Simulation summary

With PBE+D3(BJ), we obtain for a Bi-on-S substitution (Bi_S) (site 1 of 4) in TaMoS4 [P-3m1] (substitution level 1/24) an a of 3.207 angstrom, a cell length c of 24.49 angstrom, an average nearest-neighbor distance at the 3-coordinate dopant site of 3.008 angstrom and a change in average atomic volume of 0.782 %.